DFT results

rhombohedral LaAlO3 [R-3c], Ca on La's site next to N on O's site, charge +2 by r²SCAN → mean QTAIM charge q(O) of 2 atoms 3.4 Å from the centre of the defect -1.58 e, mean QTAIM charge q(O) of 4 atoms 3.6 Å from the centre of the defect -1.56 e, QTAIM charge of a single O atom 4.0 Å away from the defect centre -1.58 e, QTAIM charge of a single O atom 4.1 Å away from the defect centre -1.56 e, QTAIM charge of a single O atom 4.5 Å away from the defect centre -1.57 e
HZO (HfZrO4) [Pc, #7], Ag dopant on a Hf site (AgHf), polar orthorhombic phase, Hf and Zr in alternate (001) planes, charge +1, spin 1, about C1 symmetry, nucleus: Hf with 7 O at 2.03 to 2.24 Å, 2.24 Å from the atom with the most spin by HSE (remark: hardly checked against measurements for such a metal; a lower, rearranged state exists; the isotropic part lacks core polarization) → isotropic hyperfine coupling constant of ¹⁷⁷Hf -6.69 MHz, dipolar ¹⁷⁷Hf hyperfine coupling constant T (A∥ = a_iso + 2T) -0.24 MHz
free-standing wurtzite (P6_3mc) ZnO(0001) slab with 7 cation layers, adsorption of OH⁻ at the positive polar face and H⁺ at the opposite face, each at an areal density of 2 per 36 Å², 2×2 cell by one-shot HSE06 on r2SCAN+rVV10 orbitals and geometries (remark: not checked against measurements) → surface energy σ (mean of both faces, relative to the crystal and free H2O at 0 K) 0.4 J/m^2, energy relative to bulk wurtzite (P63mc) and isolated H2O at 0 K 71.5 meV per cation
amorphous Ga2O3, O atom (bonded to 3 Ga at 1.84 to 1.87 Å), defect-free, quenched sample 8 by LAK on r2SCAN geometries (remark: such values missed their lab check; a learned potential made the glass) → ¹⁷O quadrupole coupling constant (C_Q) 3.66 MHz
α-cristobalite SiO2(101) with 4.9 single silanols per nm², band of the rock of CH3 bonded to C (mixed with the skeletal bend at C bonded to three C and O; skeletal bend at Hf bonded to two Cl and three O; the 5th highest in wavenumber of 5 such; one mode per cell) at the reacting site after the step O-HfCl3* + tBuOH → O-HfCl2(OtBu)* + HCl (earlier: HfCl4 binds at O-H and loses Cl as HCl), 1.6 nm² cell by r2SCAN+rVV10 (remark: not checked against measurements; the product may have lower forms) → infrared intensity I⊥ (per cell, field perpendicular to the surface plane) 2.0 km/mol
2H-molybdenum disulfide [P63/mmc, #194], C dopant on a S site complexed with a Ti dopant on a Mo site (CS–TiMo), 2H polytype, at the measured lattice, charge 0, Cs symmetry, local vibrational mode: the 3rd highest of 3 by RPBE (remark: may lie within the host's longitudinal optical band) → harmonic vibrational wavenumber 482 cm-1
aqueous [Mo(C3H2O4)(H2O)4]⁺ ion, octahedral, quartet, ligand bound by 2 carboxyl O; ligand, in any protonation state: malonate by B3LYP-D4/C-PCM with 12 explicit outer waters → mean Mo–O_carboxyl distance 2.077 angstrom, d_avg(Mo–OH₂) 2.147 angstrom, number of hydrogen bonds donated to outer-sphere water molecules 8, number of H-bonds accepted by the solute from the outer waters 4
HfF3 adsorbed on the Hf/N-terminated HfN(100) surface by detailed balance with unit sticking on r2SCAN+rVV10//rev-vdW-DF2 (remark: the same calculation in rev-vdW-DF2 missed its lab check on binding energies) → base-10 logarithm of the desorption rate constant in s⁻¹ at 200 °C -25.9, base-10 logarithm of the desorption rate constant in s⁻¹ at 300 °C -18.3, base-10 logarithm of the desorption rate constant in s⁻¹ at 400 °C -13.0
a-InGaZnO (In:Ga:Zn = 1:1:4), Ga atom (with a share of the trapped electrons; neighbours O at 1.81, 1.84 and 1.87 Å; nearest metal In at 2.65 Å; 2.96 Å from the defect) at interstitial H (charge -1; as a hydroxyl; nearest metals Zn at 2.5 Å, Zn at 2.7 Å, Zn at 2.8 Å, Zn at 2.8 Å and Ga at 3.0 Å) by LAK ΔSCF on r2SCAN geometries (remark: not checked against measurements; a learned potential made the glass; metals trap two of the electrons, and in HSE06 such forms are almost never as stable as charge +1; without the cell's charged background, about 0.2 eV higher per unit of positive charge) → core-electron binding energy shift ΔCEBE of Ga 2p from the Ga mean in the defect-free film -0.05 eV
β-Si3N4(10-10) (bare, then 2 N exchanged for 3 O, 3.0/nm²), recoil ejection of SiO from the surface, 13.9 eV outward normal kick, whole SiO moiety with shared ligands, anchored by 2 Si-N, 1 Si-O and 1 O-Si bonds, Si 0.88 Å below the highest atom, 1.32 nm² cell, 0 K, 1 trajectory by r2SCAN molecular dynamics → change in potential energy ΔU at t = 118.66 fs 10.67 eV
interstitial hydrogen near the interface between amorphous SiO2 and monolayer MoS2, 0.4 Å from interface 2 on the monolayer MoS2 side, q = +1: bonded to 1 O, q = -1: bonded to 1 S by HSE06+D3(BJ) (remark: one site in one model; includes a wider rearrangement of the stack; this method missed its lab check; includes rebonding) → 1D configuration coordinate offset ΔQ, charge states +1/-1 6.8 amu^½ Å
dinickel silicide (Ni2Si) [Pnma, #62], freestanding 1.05 nm (001) film, [100] transport at 300 K, 18 atomic layers, two Ni-terminated surfaces with an as-cut outer Ni–Si interlayer distance of 0.64 Å by RPBE on rescaled r2SCAN geometries (remark: not checked against measurements) → ballistic conductance per unit width for a Fermi level shift of -0.2 eV 5.54 G₀/nm, ballistic conductance per unit width for a Fermi level shift of -0.1 eV 6.70 G₀/nm, ballistic conductance per unit width for a Fermi level shift of +0.1 eV 6.74 G₀/nm, ballistic conductance per unit width for a Fermi level shift of +0.2 eV 6.77 G₀/nm